Calculated properties

r²SCAN-D4//ωB97X-D3(BJ) predicts that the WHCl⁻ + Cl dissociation channel of electron attachment to an isolated WHCl₂ molecule (remark: not checked against measurements) has a thermochemical threshold at 0 K of 3.16 eV. B3LYP-D4/C-PCM gives the third transition state in the aqueous cleavage of the Si-Si bond of SiH2(OH)-Si(SiH3)3 (a cluster model of silicon) by OH⁻ (3 further explicit waters, etchant at 1 mol/L, associative path; at this point: H transfer) a Si–Si_LG distance (LG: leaving group) of 4.007 Å and an absolute value of the imaginary frequency of 1578 cm^-1. harmonic transition-state theory on r²SCAN+rVV10//rev-vdW-DF2 gives NH₃* dissociation to NH₂* + H* on NH/Ru(0001) with 9.8 NH species/nm² (cell cross-section 1.02 nm^2) (remark: the same calculation in rev-vdW-DF2 missed its lab check on clean surfaces' barriers; the layer rearranges into a higher form than its reference, and a lower one may exist) a log₁₀ of the forward rate constant kf (s⁻¹) at 200 °C of 1.4, a log₁₀ of the forward rate constant kf (s⁻¹) at 300 °C of 3.5, a log₁₀ of the forward rate constant kf (s⁻¹) at 400 °C of 5.0, a log10 of the reverse rate constant in s⁻¹ at 300 °C, per site at unit coverages of 6.2 and a log10 of the reactive sticking coefficient at 300 °C, neglecting site blocking by the layer of -6.8. scalar-relativistic Hartree-Fock gives an isolated neutral Na–Te atom pair (head-on impact, CM-frame energies, lowest electronic state obtained) (remark: not checked against measurements) a distance of closest approach r0 at E = 1000 eV of 0.518 Å and a distance of closest approach r0 at E = 3000 eV of 0.3463 Å. HSE06+D3(BJ)//r²SCAN+rVV10 predicts that a single Au adatom on α-cristobalite SiO2(101) with 4.9 F per nm² (unreacted with the surface) (remark: the same calculation in r2SCAN+rVV10 missed its lab check) has an atomic binding energy to the surface, referenced to the atom in vacuum (positive if bound) of 0.25 eV. r²SCAN-D4//ωB97X-D3(BJ) gives the gas-phase dissociation Ge(OH)(dmap) → Ge(OH) + dmap (dmap: 1-dimethylamino-2-propoxo) (remark: not checked against measurements) a BDE at 0 K of 4.14 eV. RPBE//rev-vdW-DF2 predicts that CH₃CH* + O* → CH₃C* + OH* on Rh(111) (remark: not checked against measurements) has a reaction energy relative to isolated adsorbed species, without coadsorbate interactions of -0.45 eV. RPBE gives an atom of silicon replacing nickel at the coincidence interface joining the (110) face of NiAl to the (0001) face of ruthenium (one solute per 0.93 nm² of interface, lattice-matched at 8:15 surface cells with a 30° twist, mismatch strain of -0.2% and -2.2% taken up by Ru) (remark: the same calculation in r2SCAN missed its lab check; an idealized interface, with no sites tried inside the Ru; the conductor would break within itself first) an effect of solute on work of separation, per solute atom, Rice-Wang (positive = cohesion-enhancing, negative = embrittling), Ru-side fracture surface carrying the solute of 0.16 eV. LAK with a full core hole on r²SCAN geometries gives an O atom (neighbours In at 2.08 Å (which has 5 O), In at 2.13 Å (5 O), In at 2.38 Å (6 O), In at 2.64 Å (6 O); 3.89 Å from the defect) at an O vacancy (charge 0; the missing O was bonded to 4 In; nearest metals In at 1.8 Å, In at 2.2 Å, In at 2.9 Å, In at 3.0 Å and In at 3.1 Å) in am-In₂O₃ (spectral broadening 1 eV, measured ZnO peak used as the energy calibration standard) (remark: such values missed their lab check; a learned potential made the glass; it may ionize in a larger cell; includes a lasting rearrangement of the glass) an O K-edge onset energy (σ = 0.25 Mb) of 530.80 eV, a center of mass of the O K-edge XAS spectrum between 528 and 548 eV of 538.17 eV, a position of the 1st of 4 absorption peaks at the O K edge of 532.4 eV, an O K-edge NEXAFS peak energy (2nd peak out of 4) of 537.8 eV, an O K-edge XANES peak position (peak 3 of 4) of 540.0 eV and an oxygen K-edge absorption peak energy (4th of 4 peaks) of 543.4 eV. HISS gives Hg_Ga in GaN (net spin moment: 2 μB for charge +1, 1 μB for charge 0) a mass-weighted atomic displacement between the relaxed +1 and 0 charge states of 3.33 amu^½ Å and a largest atomic displacement between the +1 and 0 charge states of 0.21 Å. HSE06 on r²SCAN geometries predicts that an In atom (neighbours O at 2.09, 2.12, 2.17, 2.22, 2.24 and 2.32 Å; nearest metal Ga at 3.21 Å; 3.74 Å from the defect) at an O vacancy holding one H (charge 0; as H on metal; the missing O was bonded to 1 In and 2 Ga; nearest metals In at 1.9 Å, Ga at 2.0 Å, Ga at 2.3 Å, Ga at 3.2 Å and Ga at 3.6 Å) in non-crystalline In-Ga oxide of metal composition In:Ga = 1:5 (remark: a learned potential made the glass; this form is never the stable one in HSE06) has a l = 0 component of the spin population in the atom's PAW augmentation sphere of -0.001 electrons, a np↑ − np↓ within the atomic PAW sphere of -0.001 electrons and an on-site d spin population (PAW sphere) of 0.000 electrons. r2SCAN gives a Ga atom (bonded to 4 O; 2.40 Å from the defect) at interstitial H (charge -1; as a hydroxyl; nearest metals Ga at 2.4 Å, In at 2.4 Å, Zn at 2.4 Å, In at 2.7 Å and Ga at 3.4 Å) in amorphous InGaZnO4 (cooled at 3 K/ps) (remark: not checked against measurements; a learned potential made the glass; metals trap two of the electrons, and in HSE06 such forms are almost never as stable as charge +1; includes a lasting rearrangement of the glass; without the cell's charged background, about 0.2 eV higher per unit of positive charge; with the core hole its sign may differ) an initial-state Ga 1s core-level binding energy shift relative to the Ga average in the defect-free film of 0.16 eV and an initial-state Ga 1s core-level shift (CLS) from the same atom's binding energy in the pristine structure of 0.10 eV.